Computed values

When PH₃/α-cristobalite SiO₂(101) with 4.9 Cl nm⁻² (molecular adsorbate, areal density 0.61 nm⁻²) is calculated with r2SCAN+rVV10, the shortest nonbonded distance from adsorbate P to surface Cl is 3.50 Å and the largest change in P-H bond length on adsorption is -0.001 Å.